Calculated properties

Formula; System; Functional; Remark; ΔE relative to wurtzite [meV per formula unit]
rock salt ZnO with Si on 2.08% of the cation sites and compensating vacancies on 2.08% of the cation sites; stress-free, one quasi-random Zn46SiO48 cell; PBEsol; the same calculation in r2SCAN+rVV10 missed its lab check; 189.1
layered hexagonal (held flat) ZnO with Li on 8.33% of the cation sites and Sc on 8.33% of the cation sites; stress-free, one quasi-random Zn40Li4Sc4O48 cell; PBEsol; not checked against measurements; 60.2
layered hexagonal GaN doped with 25 cat% Cr, held flat; cell and ions relaxed to zero stress, single Ga₃₆Cr₁₂N₄₈ SQS cell; HSE06 on r2SCAN+rVV10 geometries; "not checked against measurements; a structure has almost no gap, so the k-mesh may be too coarse; an electronic state is unsure"; 245.8
rs-ZnO with 4.17 cation% Na and 4.17 cation% Y; cell and ions relaxed to zero stress, single Zn₄₄Na₂Y₂O₄₈ SQS cell; r²SCAN; the same calculation in r2SCAN+rVV10 missed its lab check; 154.1